Calculated properties

formula & symmetry & system & theory & result \\
\hline
CoMgGe & P4/nmm, tetragonal & ε$_{biax}$ = +1.5% in the (001) plane, all other strains zero & DFT-PBEsol & DOS within ~0.2 eV of E$_F$ 0.683 states/eV per atom; E(ε) − E(0) 4.999 meV/atom; mean in-plane normal stress in the tension-positive convention 3.212 GPa \\
Sc$_2$S & I4/mmm, tetragonal & - & LDA (VWN) & DOS within ~0.2 eV of E$_F$ 0.816 states/eV per atom \\
Mg5Ti3 & I4/mmm & - & DFT-PBEsol & DOS within ~0.2 eV of E$_F$ 1.288 states/eV per atom; G$_H$ 24.91 GPa; E$_{VRH}$ 66.04 GPa; C$_{11}$ 70.19 GPa; C$_{12}$ 61.54 GPa; C$_{13}$ 55.66 GPa \\
NiAs-type NbS & P63/mmc & +3% biaxial strain in the (10-10) plane, other dimensions held & DFT-PBEsol & DOS within ~0.2 eV of E$_F$ 0.716 states/eV per atom; average Fermi velocity 4.907 10⁵ m/s; E(ε) − E(0) 36.86 meV/atom; mean in-plane normal stress in the tension-positive convention 12.15 GPa \\
RuWV$_4$ & Cmmm, orthorhombic & (001)-plane biaxial strain: -3% & r²SCAN+D3(BJ) & DOS within ~0.2 eV of E$_F$ 0.470 states/eV per atom; E(ε) − E(0) 34.29 meV/atom; mean in-plane normal stress in the tension-positive convention -14.40 GPa \\
AlHfY & P4/nmm, tetragonal & - & OFR2 & DOS within ~0.2 eV of E$_F$ 0.967 states/eV per atom \\
Cu$_3$Au & Pmm2, orthorhombic & fixed AuAg$_3$ cell & DFT-PBEsol & DOS within ~0.2 eV of E$_F$ 0.322 states/eV per atom; average Fermi velocity 9.057 10⁵ m/s; ħω_p (directional average) 7.088 eV; bulk resistivity × MFP, directional mean 9.713 10⁻¹⁶ Ω m² \\
Cu$_3$Ca & R$\bar{3}$m, rhombohedral & - & DFT-r2SCAN & DOS within ~0.2 eV of E$_F$ 0.384 states/eV per atom; average Fermi velocity 7.437 10⁵ m/s; ħω_p (directional average) 6.110 eV; basal-plane Drude plasma energy ħω_p 6.987 eV; intraband plasma frequency ω$_p$ (E ∥ c) 3.792 eV; bulk resistivity × MFP, directional mean 11.28 10⁻¹⁶ Ω m² \\
MnCr$_2$ & Cmcm, orthorhombic & - & mBEEF & DOS within ~0.2 eV of E$_F$ 1.064 states/eV per atom \\
MoPt2-type Pt$_2$V & - & (001)-plane biaxial strain: +2% & LAK & DOS within ~0.2 eV of E$_F$ 0.692 states/eV per atom; average Fermi velocity 4.656 10⁵ m/s \\
Nb2CuCS2 & P3m1 & -0.5% biaxial strain in the (11-20) plane & DFT-r2SCAN & DOS within ~0.2 eV of E$_F$ 0.244 states/eV per atom; E(ε) − E(0) 0.751 meV/atom; mean in-plane normal stress in the tension-positive convention -1.645 GPa \\
SrRhF6 & R-3 & on the lattice of CaRhF6 & DFT-PBEsol & DOS within ~0.2 eV of E$_F$ 0.937 states/eV per atom; spin polarisation near the Fermi level -98.44 %; largest atomic spin magnetic moment 0.588 Bohr magnetons \\